[PBEsol] Mn₄FeRu₃Ni₄Ga₄ (space group P4̄3m): density of states within about 0.4 eV of the Fermi level = 0.698 states/eV per atom, spin polarisation near the Fermi level = 48.54 %, largest spin moment on one atom = 3.004 μB, magnetocrystalline anisotropy (positive for an easy axis) = 0.000 meV/atom, magnetocrystalline anisotropy per volume (positive for an easy axis) = 0.000 MJ/m³, orbital moment of the most magnetic element = 0.027 μB